Simulation summary

Within GW (G0W0@PBE), ordered GaP0.5Sb0.5 in P-4m2 ((001) biaxial strain, ε = +2%) is found to have a calculated band gap of 0.68 eV.